| crystal | space group | case | functional | remark | result |
|---|---|---|---|---|---|
| SrIrNiSb2 | - | (100) surface slab, around 11 Å in thickness, indices relative to the ordered structure's axes, outermost Ir exchanged for Co | DFT (PBEsol) | - | work function 3.87 eV |
| 4H-silver(I) iodide | - | two-dimensional crystal, 1 monolayer | HISS | - | ionization potential 6.74 eV |
| nickel | - | substitutional Ga impurity, site fraction 1/27 | MACE-MPA-0 (machine-learned potential) | - | substitution energy -0.96 eV |
| ordered In0.875Al0.125P0.75As0.25 | R3m | neutral In-site vacancy (site 6 of 7), periodic cell with 48 atoms | HSE06 hybrid DFT | doubtful: the moment doesn't fit the electron count, so bands are partly filled on this k-mesh | calculated widest gap near the Fermi level 0.289 eV; calculated gap between filled and empty levels 0.000 eV; net spin moment of the cell 0.501 μB; largest spin moment on one atom 0.107 μB |
| Te2As2Se | - | Sc on the Te site in a sheet, site fraction 1/24 | r2SCAN meta-GGA | - | calculated gap between filled and empty levels 0.000 eV |
| Cu3Au-type CrPt3 | - | Al on the Cr site, site fraction 1/8 | PET-OMat-S (machine-learned potential) | - | substitution energy -1.60 eV |
| InGa3Al2As6 | C2 | (100) surface plane, t_film = 18.2 Å | r2SCAN meta-GGA | - | calculated smallest direct gap 1.245 eV |
| Ir3Ni7 | C2/m | - | r2SCAN meta-GGA | - | density of states within about 0.4 eV of the Fermi level 1.581 states/eV per atom |
| TeSeO4 | Pmc21 | - | MACE-MPA-0+D3(BJ) (machine-learned potential) | doubtful: it relaxed to a cell whose proportions differ from the given one's by over 8% | highest zone-centre vibration of the computed cell 827.9 cm⁻¹; energy of mixing from SeO2 and TeO2 in the Pmc21 structure 3.024 meV/atom |
| Ni4Ag3In3 | P-3m1 | neutral C interstitial, 30-atom cell, from the pure elements | r²SCAN+rVV10 | - | formation energy 0.48 eV |
| Hf3ZrS8 | R-3m | - | r²SCAN+D3(BJ) | - | volume 22.8 Å³/atom |
| ordered Mg0.2Zn0.8Rh | P4/mmm | (110) surface plane, t_film = 6.4 Å | HISS | - | work function 4.77 eV |
| Ir2CoNi | I4/mmm | Zn substituting for Co, 20% Zn | DFT (PBEsol) | - | lattice constant a 3.725 Å; lattice constant c 7.130 Å; mean distance from the doped site to its 12 nearest neighbours 2.626 Å; change in volume per atom 1.142 % |
| SrB2MnO6 | R-3 | neutral Mn-on-Sr antisite defect, relative to the pure elements, supercell of 40 atoms | MS1 | doubtful: it includes the strain energy of another functional's geometry | formation energy 4.46 eV |
| Fe2Ge3 | P-4c2 | neutral Ge-site vacancy (4-fold site), supercell of 40 atoms, under germanium-rich conditions | r2SCAN meta-GGA | doubtful: the cells may be in different spin or electronic states, so their differences needn't come from the stated change | formation energy 0.46 eV |
| ZrTaMo2S8 | Pmm2 | Bi substituting for Mo (site 1 of 2), 1 in 4 | r²SCAN+D3(BJ) | - | density of states within about 0.4 eV of the Fermi level 0.422 states/eV per atom |
| Ca3Pt2In3 | P-62m | - | v2-sregTM | - | density of states within about 0.2 eV of the Fermi level 0.556 states/eV per atom |
| ScAs3S6 | P2_1/m | Sb on the As site (site 3 of 3), site fraction 1/12 | B1WC | - | calculated widest gap near the Fermi level 1.308 eV; calculated gap between filled and empty levels 1.308 eV |
| ordered SbGaS0.5Te0.5Se2 | Cm | - | r²SCAN+D3(BJ) | - | density 5.597 g/cm³; mean distance to the nearest neighbour 2.611 Å; lattice constant a 20.03 Å; lattice constant b 3.789 Å; lattice constant c 7.023 Å; β of the conventional cell 107.1 ° |
| Al2BP2As | I-4m2 | (100) surface, 9.1 Å film | PBEsol+D3 | - | work function 4.92 eV |
| Au8AgZn5 | I-4 | Mg on the Zn site (site 1 of 2), site fraction 1/10 | DFT-LDA | doubtful: it includes the strain energy of another functional's geometry | substitution energy -0.54 eV |
| Fe2Al | I4_1/amd | (110) surface plane, t_film = 5.0 Å | DFT (PBEsol) | - | density of states within about 0.2 eV of the Fermi level 0.898 states/eV per atom; spin polarisation near the Fermi level -40.78 %; largest spin moment on one atom 2.534 μB |
| LaAgAsF | - | (100) surface slab, around 8 Å in thickness, indices relative to the ordered structure's axes, outermost F exchanged for H | DFT (PBEsol) | - | work function 3.69 eV |
| W3MoSe2Te6 | P3m1 | neutral W interstitial, 36-atom cell | HSE06 hybrid DFT | doubtful: the cells may differ in a second way, such as a distortion that only some of them made, so their differences needn't come from the stated change | calculated gap between filled and empty levels 0.000 eV |